At the LDA level, MgTi3N (space group Pm-3m) shows a bulk modulus of 159 GPa.

According to HSE06, PbAg2GeO4 (space group I222) (P = 4 GPa) has a calculated smallest direct gap of 2.568 eV and a hole mass (harmonic mean over directions) of 0.847 m_e.

According to LDA, Pb2MgSe3 (space group Immm) (biaxial ε∥ = +3%, (001) plane) has a hole mass (harmonic mean over directions) of 0.183 m_e, an energy relative to the unstrained cell of 14.55 meV/atom and a mean in-plane stress, positive in tension of 3.001 GPa.

According to BEEF-vdW, Sc4CSeS2 (space group Imma) (Imma-type order, 46% pairs of dissimilar atoms) (remark: doubtful: it includes the strain energy of another functional's geometry) has an energy relative to the Cmmm order of 60.38 meV/atom.

At the HSE06 level, HfZr2Pt4Bi4 (space group I-42m) (on the lattice of HfZr2Pt4Sb4) shows a calculated band gap of 0.8 eV.

According to r2SCAN, Ta3Nb2VAs3P3 (space group C2) ([001] axis strained uniaxially by +3%) has a lattice constant a of 4.769 Å, a lattice constant b of 11.40 Å, a lattice constant c of 7.747 Å, a density of 9.177 g/cm³, a mean distance to the nearest neighbour of 2.533 Å and a shortest distance from As to its first shell of neighbours of 2.551 Å.

According to r2SCAN+rVV10+SOC, Nb6FeBi2 (space group P-62m) (biaxial ε∥ = -4.5%, (11-20) plane) has a calculated band gap of 0.0 eV.

According to r2SCAN, PtAg (space group R-3m) (P = 2.5 GPa) has a volume of 16 Å³/atom.

According to vdW-DF2, COTe (space group R3m) has a volume of 29 Å³/atom.

According to HSE12s, Mg6MnAs2 (space group P-62m) has a density of states within about 0.2 eV of the Fermi level of 0.224 states/eV per atom, a spin polarisation near the Fermi level of -76.73 % and a largest spin moment on one atom of 4.434 μB.

According to r2SCAN, SrPb2Te3 (space group P-3m1) has a bulk modulus of 40 GPa.

According to MS0, ZnY2SnN4 (space group I-42m) has a mean electron effective mass of 0.22 m_e.

At the WC level, Ni2Cu4Al9 (space group P-3m1) shows a density of states within about 0.4 eV of the Fermi level of 0.238 states/eV per atom.

According to MACE-MPA-0 (machine-learned potential), FeNi6 (space group R-3m) has a lowest optical phonon at the zone centre (negative if imaginary) of 63.72 cm⁻¹.

At the PBEsol level, L10 FePd (space group P4/mmm) (magnetic ordering: 120° spiral) shows a mean distance to the nearest neighbour of 2.644 Å.

At the optB88-vdW level, cubic spinel ZnGa2O4 (biaxial ε∥ = +1.5%, (001) plane) shows a calculated smallest direct gap of 2.729 eV.